β-platinous iodide (001), 13.4 Å thick
functional: DFT-PBEsol
surface energy per unit area: 0.5 J/m²

TiO2 (space group Pnma), (001) surface, 13.6 Å film
functional: DFT (LDA)
remark: doubtful: it includes the strain energy of another functional's geometry
surface energy per unit area: 1.1 J/m²
experiment: TiO2 (rutile, P42/mnm): mean surface energy 2.2 J/m² (calorimetry)

Na2MgCl4 (space group Pbam), (100) surface, 10.3 Å film
functional: PBEsol+D3
remark: doubtful: it includes the strain energy of another functional's geometry
surface energy per unit area: 0.6 J/m²

rocksalt tin antimonide (001), 15.5 Å thick
functional: PET-OMat-S (machine-learned potential)
surface energy per unit area: 0.2 J/m²

AlInN2 (110) (space group P4/mmm, no. 123), 8.8 Å thick
functional: revPBE
remark: doubtful: it includes the strain energy of another functional's geometry
surface energy per unit area: 0.3 J/m²

LaLuO3 (lanthanum lutetium oxide) (space group P3m1, no. 156), (11-20)-oriented surface, 5.6 Å thick
functional: DFT-PBEsol
surface energy per unit area: 1.3 J/m²

face-centered cubic aluminium (001), 4.0 Å thick
functional: DFT (r2SCAN)
surface energy per unit area: 1.1 J/m²
experiment: Al (fcc, Fm-3m): mean surface energy 1.169 J/m² (polycrystal, ultrasonic measurement)

In2Ga2P3As (space group R3m), (11-20) surface, 6.1 Å film
functional: PET-OMAD-S (machine-learned potential)
surface energy per unit area: 0.7 J/m²

Li3Bi (trilithium bismuthide) (space group P63/mmc, no. 194), (0001)-oriented surface, 12.8 Å thick
functional: DFT-PBE
surface energy per unit area: 0.3 J/m²

rutile vanadium(IV) oxide (100), 4.5 Å thick
functional: MACE-MPA-0 (machine-learned potential)
surface energy per unit area: 0.8 J/m²

MgCd3ZnTe5 (space group R3m), (11-20) surface, 9.0 Å film
functional: SevenNet-0 (machine-learned potential)
surface energy per unit area: 0.2 J/m²

WMo (100) (space group Cmmm, no. 65), 7.9 Å thick
functional: DFT-PBE
remark: doubtful: it includes the strain energy of another functional's geometry
surface energy per unit area: 3.9 J/m²

RuIn3 (001) (space group P42/mnm, no. 136), 10.8 Å thick
functional: DFT-PBEsol
surface energy per unit area: 1.5 J/m²

hcp rhenium (10-11) (space group P63/mmc, no. 194), 10.5 Å thick
functional: DFT-PBEsol
surface energy per unit area: 3.7 J/m²

CuAl3 (space group C2/m), (010) surface, 8.4 Å film
functional: PET-OMAD-S (machine-learned potential)
surface energy per unit area: 1.1 J/m²

RePtS2Te2 (110) (space group Imm2, no. 44), 10.2 Å thick
functional: DFT-PBEsol
surface energy per unit area: 0.4 J/m²

wolframite-type scandium orthotantalate (001) (space group P2/c, no. 13), 10.3 Å thick
functional: SevenNet-l3i5+D3(BJ) (machine-learned potential)
surface energy per unit area: 1.6 J/m²

wurtzite gallium(III) antimonide (11-20) (space group P63mc, no. 186), 8.6 Å thick
functional: PET-OMat-S+D3(BJ) (machine-learned potential)
surface energy per unit area: 0.6 J/m²

Pd7Ga3 (010) (space group C2/m, no. 12), 6.2 Å thick
functional: MACE-MPA-0 (machine-learned potential)
surface energy per unit area: 1.4 J/m²

NbMn2Al (110) (space group Fm-3m, no. 225), 6.4 Å thick
functional: DFT-PBE
surface energy per unit area: 2.3 J/m²

alpha-quartz GeO2 (space group P3121), (0001) surface, 5.6 Å film
functional: PBEsol+D3
surface energy per unit area: 1.9 J/m²

WMoGe2Si2 (space group Cmmm), (100) surface, 7.0 Å film
functional: DFT-PBE
surface energy per unit area: 1.9 J/m²

Al2BN3 (100) (space group Cmc21, no. 36), 13.4 Å thick
functional: MACE-MPA-0 (machine-learned potential)
surface energy per unit area: 2.4 J/m²

ZnSiN2 (zinc silicon nitride) (space group R3m, no. 160), (11-20)-oriented surface, 7.6 Å thick
functional: optB88-vdW
remark: doubtful: it includes the strain energy of another functional's geometry
surface energy per unit area: 1.5 J/m²

L12 Au3Ni (111), 9.2 Å thick
functional: DFT-PBE
remark: doubtful: it includes the strain energy of another functional's geometry
surface energy per unit area: 0.8 J/m²

Sr2HfZrO6 (100) (space group I4/m, no. 87), 5.7 Å thick
functional: DFT-PBEsol
surface energy per unit area: 1.1 J/m²

AuAg (010) (space group Pmmn, no. 59), 10.1 Å thick
functional: PBE+D3(BJ)
remark: doubtful: it includes the strain energy of another functional's geometry
surface energy per unit area: 1.5 J/m²

epsilon-tantalum(III) nitride (10-10) (space group P-62m, no. 189), 16.3 Å thick
functional: DFT-PBE
remark: doubtful: it includes the strain energy of another functional's geometry
surface energy per unit area: 2.8 J/m²

rocksalt titanium(III) nitride (110), 10.4 Å thick
functional: PW91
remark: doubtful: it includes the strain energy of another functional's geometry
surface energy per unit area: 2.7 J/m²

PdSeS (001) (space group P21/c, no. 14), 8.7 Å thick
functional: DFT-PBE
remark: doubtful: it includes the strain energy of another functional's geometry
surface energy per unit area: 0.5 J/m²

hcp copper (10-10) (space group P63/mmc, no. 194), 8.7 Å thick
functional: EAM (force field)
surface energy per unit area: 1.3 J/m²
experiment: Cu (Fm-3m): mean surface energy 1.65 J/m² (solid-vapour)

paracostibite cobalt sulfoantimonide (001), 17.3 Å thick
functional: PET-MAD-S 1.6 (machine-learned potential)
surface energy per unit area: 0.9 J/m²